ωB97M-V//PBE0-D3(BJ) predicts that the gas-phase reaction In(NEtMe)3 → In(NHMe)(NEtMe)2 + C2H4 (remark: not checked against measurements) has a single-step enthalpy barrier at 298 K of 260.4 kJ/mol, a Δ‡G (one step, 298 K, 1 bar) of 261 kJ/mol, a Δ‡G (one step, 500 K, 1 bar) of 262 kJ/mol and a Δ‡G (one step, 700 K, 1 bar) of 263 kJ/mol.

ωB97M-V//ωB97X-D3(BJ) predicts that the gas-phase conversion of SiH3N(CH3)2 to CH3N(CH3)SiH2SiH3 via silylation by Si2H6 with release of SiH4 (remark: not checked against measurements) has an enthalpy of activation at 298 K (singlet pathway, from separated reactants) of 221.2 kJ/mol.

r2SCAN-D4//PBE0-D3(BJ) predicts that the gas-phase reaction P(OEt)3 → P(OH)(OEt)2 + C2H4 (remark: not checked against measurements) has a single-step enthalpy barrier at 298 K of 225.3 kJ/mol.

r2SCAN-D4//PBE0-D3(BJ) predicts that the gas-phase reaction ZrCl3(OiPr) → ZrCl3(OH) + propene (remark: not checked against measurements) has a single-step enthalpy barrier at 298 K of 208.5 kJ/mol.

ωB97M-V//PBE0-D3(BJ) predicts that the gas-phase reaction AlEt3 + H2O → AlEt2(OH) + C2H6 (remark: not checked against measurements; the reactants first form a complex; the barrier from the reactants' complex may be much higher) has a single-step enthalpy barrier at 298 K from separated reactants of -16.0 kJ/mol, a Gibbs free energy of activation at 298 K and 1 bar (one step, relative to separated reactants) of 31 kJ/mol, a Gibbs free energy of activation at 500 K and 1 bar (one step, relative to separated reactants) of 62 kJ/mol and a Gibbs free energy of activation at 700 K and 1 bar (one step, relative to separated reactants) of 92 kJ/mol.

PBE0-D3(BJ) predicts that the gas-phase reaction TaF5 + H2S → TaF4(SH) + HF (remark: not checked against measurements; the saddle lies below the separated products; the barrier from the reactants' complex may be much higher) has a single-step enthalpy barrier at 298 K from separated reactants of 27.8 kJ/mol and a ΔS‡ (298 K, 1 bar), one step, relative to separated reactants of -146 J/(mol K).

CCSD(T)//PBE0-D3(BJ) predicts that the gas-phase reaction SnBr4 + H2S → SnBr3(SH) + HBr (remark: not checked against measurements; the barrier from the reactants' complex may be much higher) has a single-step enthalpy barrier at 298 K from separated reactants of 90.8 kJ/mol.

ωB97M-V//ωB97X-D3(BJ) (ωB97X-V for some structures) predicts that the gas-phase reaction MoOCl4 + Si(OH)2(OSiH3)2 → Mo(OSi(OH)(OSiH3)2)(OH)Cl4 (second reactant: a molecular model of a geminal silanol; surface modeled: silica) (remark: not checked against measurements) has an enthalpy of activation at 298 K (singlet pathway, from separated reactants) of 98.9 kJ/mol.